Calculated properties

[HSE06 hybrid DFT] wurtzite GaN (P6_3mc), Au-on-Ga substitution (Au_Ga), charge -1, spin 1/2, about C3v symmetry, nucleus: Ga with 4 N at 1.95 to 1.96 Å, 5.15 Å from the atom with the most spin (remark: the isotropic part lacks core polarization): isotropic hf interaction constant a of ⁶⁹Ga = 20.0 MHz, ⁶⁹Ga anisotropic hyperfine parameter b (A∥ = a + 2b) = 1.69 MHz